DFT results

| formula | symmetry | functional | result |
|---|---|---|---|
| GaCuPdMg | F4̄3m, #216 | PBEsol | cell volume per atom 14.3 A^3/atom |
| Be₄Te₃Se | Amm2, #38 | r2SCAN+D3(BJ)-ATM | cell volume per atom 21.9 A^3/atom |
| MoTiSi₄C₆ | Pmm2, #25 | PBEsol | density of electronic states g(E) within roughly 0.4 eV on either side of the Fermi level 0.234 states/eV per atom; shear modulus (VRH average) 82.28 GPa; isotropic Young's modulus in the Voigt–Reuss–Hill (VRH) scheme 218.7 GPa; Poisson's ratio (Voigt–Reuss–Hill average) 0.329; longitudinal wave speed cL in a polycrystal 8.901 km s⁻¹; transverse acoustic velocity vT in polycrystalline form 4.491 km s⁻¹ |
| MgSrO₂ | P3₁21, #152 | vdW-DF3-opt1 | electron band mass 0.39 mₑ |